Calculated properties

Calculations on adsorbed SiH4 on the silicon-terminated (110) surface of Mo3Si already bearing 3.7 PF3 per square nanometer (lateral cell area: 1.35 nm²) with rev-vdW-DF2 (remark: the layer rearranges into a higher form than its reference, and a lower one may exist) yield a nearest-neighbour Si_ads–Mo_surf distance of 2.65 Å, a shortest bond from adsorbate Si to surface Si of 2.76 Å, a nearest-neighbour H_ads–Mo_surf distance of 1.81 Å and a d_max(Si-H) within the adsorbate of 1.71 Å.